- CoPd3Ni3(010) (space group Imm2), d_slab = 8.9 Å: PBEsol specific surface energy 2.28 J/m2
- Pb6SnTe7 (space group R-3), Te-site P (P_{Te}) (next to 5 Pb and 1 Sn), sublattice concentration 1/14: HSE06 calculated E_gap (HOMO-LUMO) 0.000 eV
- Ag2HgSnOTe3 (space group Cm): r2SCAN D(E) averaged from about 0.4 eV below to about 0.4 eV above E_F 0.151 states/eV per atom
- Sn5CdTeSe5 (space group Cm): r2SCAN formation enthalpy -0.41 eV/atom
- SrMgZn2Si2(11-20) (space group P-3m1), d_slab = 8.4 Å: r2SCAN specific surface energy 0.74 J/m2
- Ti2Se3(010) (space group P2_1/m), d_slab = 3.5 Å: LDA electron work function 4.95 eV
- stannite Cu2CdGeTe4, Cu-site Au (Au_{Cu}), Au doping level: 25%: mBEEF calculated maximum gap around the Fermi energy 0.353 eV, calculated E_gap (HOMO-LUMO) 0.021 eV
- Li2Mg2BiAs (space group P-4m2), Mg-site Cd (Cd_{Mg}), sublattice concentration 1/8: PBEsol energy of substitution 0.70 eV
- KIBr6 (space group C2/m): HSE06 lattice constant a 8.876 angstrom, b lattice parameter 12.72 angstrom, unit-cell parameter c 6.698 angstrom
- Ba2UCuO6(100) (space group I4/m), d_slab = 5.7 Å: r2SCAN ionisation energy 4.53 eV
- TaNi4Al5(110) (space group P4/mmm), d_slab = 8.0 Å: PBEsol specific surface energy 1.96 J/m2
- D022 NbPd3 (space group I4/mmm), Pd-site Li (Li_{Pd}) (site 2 of 2), sublattice concentration 1/27: HSE06 energy of substitution 0.91 eV
- KBa2TlI6 (space group R3), Ba-site Cs (Cs_{Ba}) (site 1 of 2), sublattice concentration 1/8: TASK total spin moment m_s of the cell 1 μ_B, highest spin magnetic moment among all atomic sites 0.232 μ_B
- Ni6In2Sn3Sb (space group Pmm2): PBEsol D(E) averaged from about 0.4 eV below to about 0.4 eV above E_F 0.577 states/eV per atom, G_Hill 51.65 GPa, E_VRH 136.3 GPa, VRH Poisson's ratio 0.319, longitudinal sound velocity v_l (polycrystalline) 4.719 km s⁻¹, polycrystalline transverse sound velocity 2.433 km s⁻¹
- Mg2Pd3Sn (space group P-3m1): PET-OMat-S (machine-learned potential) G_Hill 30.55 GPa, E_VRH 83.36 GPa, elastic stiffness constant C11 161.6 GPa, elastic stiffness constant C12 75.45 GPa, elastic stiffness constant C13 66.94 GPa, elastic stiffness constant C33 179.9 GPa
- MnCu2TeO6 (space group R3): r2SCAN highest spin magnetic moment among all atomic sites 2.898 μ_B